[r2SCAN] Ta2NbFe4Al (P4/mmm): bulk modulus K = 177 GPa